DFT results

## Sc2Ni2Ge3 in Cmcm
PET-OMat-S (machine-learned potential) results
ΔH_f: -0.68 eV atom⁻¹

## Rb2Na2Li2SbP in #6
DFT (PBEsol) results
calculated lowest direct bandgap: 0.812 eV

## C18H14O2S2 in P-1, at 2 GPa
r2SCAN+D3(BJ) results
calculated lowest direct bandgap: 1.102 eV

## Tl4Se5Te in #87
PET-OMat-S (machine-learned potential) results
atomic volume: 28.9 Å^3/atom

## Cd2CrAl3O8 (cadmium chromium aluminum oxide) in #166
r2SCAN meta-GGA results
highest spin magnetic moment among all atomic sites: 2.902 μB

## TeSe3O in #1
DFT (PBEsol) results
directional harmonic mean hole mass ⟨1/m_h*⟩⁻¹: 0.741 m_e

## Rb2LiCrI6 (rubidium lithium chromium iodide) in #164, -0.75% biaxial strain in the (0001) plane
DFT (PBEsol) results
magnetic moment per atom: 0.30 μB/atom

## NaAg3HfTe4 (sodium silver hafnium telluride) in #215, +2.4% uniaxial strain along [001]
r2SCAN meta-GGA results
atomic volume: 32.8 Å^3/atom